DFT results

Calculations on the bimolecular gas-phase exchange VCl4 + SiH2I2 → VCl3I + SiH2ClI with r2SCAN-D4//ωB97X-D3(BJ) (remark: not checked against measurements) yield an enthalpy barrier at 298 K with respect to the free reactants on the doublet potential energy surface of 87.7 kJ/mol.